[HSE06+D3] C6H5NO2 in P-1, at 2 GPa (remark: doubtful: two programs disagree under rVV10): calculated Eg (direct) = 4.289 eV
[HSE06+D3] C6Br6 in P21/c, biaxially strained by -0.75% in the (100) plane: cell volume per atom = 22.9 A^3/atom
[HSE06] MnH12TeO9 in R3, at 3 GPa: magnetic moment per atom = 0.22 Bohr magnetons per atom
[PBEsol+DMFT] Rh2CoSi in I4/mmm: calculated Eg = 0.00 eV
[r2SCAN+D3(BJ)] C14H24Ge2 in C2/m, at 1 GPa: cell volume per atom = 9.0 A^3/atom
[PET-MAD-S 1.6 (machine-learned potential)] Al3B5N5Sb3 in P3m1 (remark: doubtful: it includes the strain energy of another functional's geometry): formation enthalpy = 0.21 eV/atom
[HSE06] Ca3Sc3Sn2TaO14 in P321, at 12 GPa: volumetric strain = -8.929 %
[r2SCAN-L] Ti3NbRu2 in P4/mmm: calculated Eg = 0.00 eV
[vdW-DF-cx] Y2Ag5Si2 in P4/mmm, lattice parameters set to Y2Pd5Si2 values: calculated Eg = 0.00 eV
[GW (G0W0@r2SCAN)] Zn5SeTe4 in Cm, +2% uniaxial strain along [001]: calculated Eg (direct) = 2.220 eV
[PET-MAD-S 1.6 (machine-learned potential)] Hg2CdSTe2 in I-4m2: cell volume per atom = 32.1 A^3/atom
[PBEsol] Tl4CdHgTe4 in P2/m: mean radius of the first coordination shell around the tellurium site = 2.677 Å
[PBEsol] CoV in Pm-3m, -1% uniaxial strain along [110]: magnetic moment per atom = 0.91 Bohr magnetons per atom
[SevenNet-l3i5 (machine-learned potential)] Nb2Mo5 in I4/mmm, uniaxial strain ε = -0.8% along [110]: cell volume per atom = 16.5 A^3/atom
[PET-OMat-S (machine-learned potential)] CoNi4 in I4/m: cell volume per atom = 10.8 A^3/atom
[PBEsol] CdCo2AsP in I4mm: magnetic moment per atom = 0.09 Bohr magnetons per atom